DFT results

orthorhombic Al2 Cd1 Cu4 Te8 Zn1 (Amm2, orthorhombic) by BLYP (remark: doubtful: it includes the strain energy of another functional's geometry) → energy relative to the composition-weighted average of Cu2ZnAlTe4 and Cu2CdAlTe4 in their I-42m forms 2.274 meV atom⁻¹